Compound  Method  Remark  Activation barrier from the separately adsorbed reactants [eV]
CH$_3$C(O)$_2$CHC(CH$_3$)O* + O* -> CH$_3$C(O)$_2$CHC(CH$_2$)O* + OH* on Ru (10$\bar{1}$5)  rev-vdW-DF2  this method missed its lab check  1.23
the reaction C2H4* + O* → CH2CH* + OH* on W(110)  optB88-vdW//rev-vdW-DF2  the same calculation in rev-vdW-DF2 missed its lab check  1.49
the reaction CHCHCHCCCHO* + O* → CCHCHCCCHO* + OH* on Ir(211)  RPBE//rev-vdW-DF2  -  2.32
TiCl$_4$* + AlI$_2$* -> AlClI$_2$* + TiCl$_3$* on Al-terminated Al$_3$Ti (110)  optB88-vdW//rev-vdW-DF2  the same calculation in rev-vdW-DF2 missed its lab check; the saddle has no imaginary mode on a rigid slab; the program warned about an electronic state  0.45